DFT results

Y8FeSb3Te2Se2 (C2/m, no. 12) | DFT-r2SCAN | average distance from Te to its 6 nearest neighbors 3.198 angstrom | average distance from Se to its 6 nearest neighbors 3.000 angstrom
Sr2Pb4Te3Se3 (C2/m, no. 12) | DFT-HSE06 | average distance from Te to its 6 nearest neighbors 3.248 angstrom | average distance from Se to its 6 nearest neighbors 3.165 angstrom
Pb4Sn4Se2TeS5 (Pm, no. 6) | DFT-PBEsol | average distance from Te to its 6 nearest neighbors 3.104 angstrom | average distance from S to its 6 nearest neighbors 2.937 angstrom
Ge8Se2TeS5 (Cm, no. 8) | DFT-PBEsol | average distance from Te to its 6 nearest neighbors 2.832 angstrom | average distance from S to its 6 nearest neighbors 2.785 angstrom
Zr5TeS3 (Cm, no. 8) | DFT-r2SCAN | average distance from Te to its 6 nearest neighbors 2.960 angstrom | average distance from S to its 6 nearest neighbors 2.684 angstrom
Pb12S10TeSe (C2/m) | DFT-HSE06 | average distance from Te to its 6 nearest neighbors 3.154 angstrom | average distance from Se to its 6 nearest neighbors 3.058 angstrom
CaMg2CdTe3Se (Immm, no. 71) | DFT-PBEsol | average distance from Te to its 6 nearest neighbors 3.008 angstrom
BaCa4TeSe4 (C2/m, no. 12) | DFT-HSE06 | average distance from Te to its 6 nearest neighbors 3.147 angstrom | average distance from Se to its 6 nearest neighbors 3.077 angstrom
Pb10TeSSe8 (P-1, no. 2) | DFT-HSE06 | average distance from Te to its 6 nearest neighbors 3.185 angstrom
Cd5STe3Se (Cm) | DFT-r2SCAN | average distance from Te to its 6 nearest neighbors 3.030 angstrom | average distance from Se to its 6 nearest neighbors 2.905 angstrom